First-principles data

At the PBE+U level, Tl$_6$FeO$_4$ (thallium iron oxide) (space group P6$_3$mc, No. 186) shows an enthalpy of formation of -0.88 eV per atom.